| Compound | Symmetry | Case | Theory | Remark | Result |
|---|---|---|---|---|---|
| ilmenite-type ZnMnO$_3$ | - | temperature: 300 | Boltzmann equation in r2SCAN+U | without scattering by spins | average κ$_{lat}$ (r2SCAN+U, 300 K) 10.9 W/(m·K); r2SCAN+U BTE phonon thermal conductivity κ$_{ph}$ in the direction of poorest heat conduction at 300 K 7.92 W/(m·K); ratio of maximum to minimum directional lattice thermal conductivity at 300 K from the Boltzmann transport equation with r2SCAN+U 1.56 |
| WMoSi$_4$ | P4/mmm, No. 123 | (101) surface plane | r2SCAN | - | vacuum work function 5.1 eV |
| Cs$_2$RbBaBiZrTe$_3$ | P2$_1$/c, No. 14 | - | r2SCAN | - | ΔE$_f$ -1.2 eV atom⁻¹ |
| Ba2SrC6F5 | P3m1 | - | r2SCAN | - | ΔE$_f$ -2.2 eV atom⁻¹ |
| ZnV$_4$S$_8$ | F$\bar{4}$3m, No. 216 | carriers: electrons | HSE06 | without spin-orbit coupling | HSE06 electron effective mass along the lightest direction 4.43 mₑ; HSE06 electron effective mass along the heaviest direction 4.43 mₑ; n-type DOS effective mass m$_d$* at the HSE06 level 2.93 mₑ; assured m*$_{DOS}$,e (HSE06) 2.93 mₑ; n-type Fermi surface complexity factor N$_v$*K* from HSE06 0.5; assured electron complexity factor (HSE06) 0.5 |
| Ga$_2$Se$_5$ | I4/m, No. 87 | - | HSE06 | - | mean atomic volume 26 A^3/atom |
| Hg$_3$Zn$_3$Se$_2$S$_4$ | P$\bar{4}$m2, No. 115 | bands: hse06, direction: fastest, kelvin: 300, field: 100, length: 50 | ensemble Monte Carlo (on r2SCAN's valleys corrected by HSE06) | - | transient electron drift velocity averaged over the initial 50 nm at 100 kV/cm 3.42 10⁷ cm/s; longitudinal electron mobility (∥ E, Monte Carlo) 720 cm²/(V s) |
| Fe$_2$Pd | Immm, No. 71 | (103) surface plane | r2SCAN | - | surface energy 2.0 J m-2 |